- GaPt₂CaSr (space group #44), biaxially strained by -1.5% in the (010) plane: GGA-PBEsol density of states within about 0.2 eV of the Fermi level 0.394 states/eV per atom, energy relative to the unstrained cell 4.654 meV/atom, mean in-plane stress, positive in tension -2.280 GPa
- zinc-blende gallium mononitride, pressure: 12 GPa: DSH computed band gap 3.84 eV; vs lab value: GaN (cubic, F-43m) at ambient pressure: band gap = 3.3 eV